First-principles data

Task: estimate the r²SCAN ΔSCF result for a Zn atom (with a share of the trapped electrons; neighbours O at 1.92 and 1.95 Å; nearest metal Ga at 2.40 Å; 4.44 Å from the defect) at an O vacancy holding one H (charge -1; as H on metal; the missing O was bonded to 2 Ga and 2 Zn; nearest metals Zn at 2.0 Å, Ga at 2.0 Å, Zn at 2.0 Å, Ga at 2.4 Å and Zn at 3.3 Å) in amorphous InGaZnO4 (remark: not checked against measurements; a learned potential made the glass; metals trap two of the electrons, and in HSE06 such forms are almost never as stable as charge +1; without the cell's charged background, about 0.2 eV higher per unit of positive charge).
Answer: core-level Zn 2p binding-energy shift (relative to its element's mean in the defect-free film) 0.26 eV